Compound & Case & Theory & Average Bader charge of 4 Mg atoms 1.8 Å from the defect center [e] & Average Bader charge of 4 O atoms 2.1 Å from the defect center [e] & Average Bader charge of 7 O atoms 3.5 Å from the defect center [e] & Average Bader charge of 4 Mg atoms 3.5 Å from the defect center [e] \\
\hline
B1 MgO & H in an interstitial position ($\mathrm{H_{i}}$), defect charge of -1 & r2SCAN & 1.67 & -1.66 & -1.67 & 1.66 \\